Calculated properties

HSE06+SOC gives the Si/amorphous Ti0.50Si0.50 interface (sample 23) with Sb in place of Si at site 4 of layer 2 (neighboring atoms: 2 Ti and 3 Si) a segregation energy from the bulk of -1.47 eV and a shift of the electron barrier of -0.278 eV. PET-MAD (a learned potential, grain ang: 16, relaxed ang: 12) gives a Σ9(221) grain boundary in Cu with S for its tight atom a segregation energy per defect of 0.19 eV, a boundary energy of 1.03 J/m² and an excess volume of 0.931 Å. BEEF-vdW (VASP) predicts that the oxygen adlayer formed by exposing Pt(111) to 300 langmuirs of O2 at 600 K has an adsorption energy of the last O atoms of -0.955 eV and a mean O adsorption energy of -0.948 eV. PET-MAD (a learned potential) predicts that O* on -2.5%-strained Nb_ML/Ir/Nb(110) has a O adsorption energy at 1/4 ML of -6.48 eV, a O adsorption energy from 1/4 to 1/2 ML of -5.63 eV, a O adsorption energy from 1/2 to 1 ML of -4.93 eV and a upright O vibration at 1/4 ML of 506 cm⁻¹. OrbMol (a learned potential, on PBE0 structures) gives the insertion CCl(SH) + H3C–SiH3 → H3C–CCl(SH)–SiH3 an insertion barrier of 65.62 kJ/mol, a reaction energy of -243.21 kJ/mol and a singlet-triplet gap of the attacker of 101.99 kJ/mol. PET-MAD (a learned potential, unrelaxed) gives B for Si in plane 3 (site 3, with 4 Si as neighbours) at a contact of amorphous Ti0.50(Si,Ge)0.50 on Si0.5Ge0.5, wide sample 6 a segregation energy from the bulk of 0.0977 eV. r²SCAN (VASP) gives oxygen on a monolayer of Ru on Ir on Ru(0001) at +4% strain a O adsorption energy at 1/4 ML of -3.23 eV, a O adsorption energy from 1/4 to 1/2 ML of -2.73 eV, a change in work function at 1/4 ML of 0.25 eV and a upright O vibration at 1/4 ML of 460 cm⁻¹. r²SCAN (our DFT code) predicts that the O/Os(0001) system at an applied strain of +10% has a O adsorption energy at 1/4 ML of -3.43 eV and a upright O vibration at 1/4 ML of 373 cm⁻¹.